Calculated properties

[WC] niobium [#229], +1.5% equibiaxial strain in (001): density of states within about 0.2 eV of the Fermi energy = 1.496 states/eV per atom, Fermi-surface average of v_F = 5.574 10⁵ m/s